| formula | method | result |
|---|---|---|
| Ge₂As₂Te₅(0001)/BaCu₂Se₂(101) interface | r2SCAN+rVV10 with HSE06 band edges | valence band offset E_v(Ge₂As₂Te₅) − E_v(BaCu₂Se₂) -0.0761 eV; conduction band offset E_c(Ge₂As₂Te₅) − E_c(BaCu₂Se₂) -1.31 eV |
| PdCu₃(111) covered by nickel carbide (01-12) | r2SCAN+rVV10 | work per unit area to separate the interface into two free surfaces 3.84 J m-2; shortest film–substrate distance 2.37 Å; contact potential across the interface -0.0321 eV |